Compound	Space group	Case	Method	Result
YRuAl11	P-1	neutral Al monovacancy (V_Al) (next to 8 Al and 2 Ru), 26-atom simulation cell, with respect to the elemental phases	PET-OMAD-S (machine-learned potential)	energy of formation 0.40 eV
CdZn4S2Se3	Imm2	-	HSE06 hybrid DFT	theoretical largest gap near EF 2.236 eV; theoretical ε(lowest unoccupied) − ε(highest occupied) 2.236 eV
Ag3CuIn4Te8	P-4	As replacing Te (As_Te) (next to 1 Ag, 1 Cu and 2 In), site fraction 1/16	DFT (PBEsol)	energy of substitution 0.78 eV
GeAsSe	C2/m	freestanding sheet, 1 ML	r²SCAN+D3(BJ)-ATM	VBM depth below vacuum 4.91 eV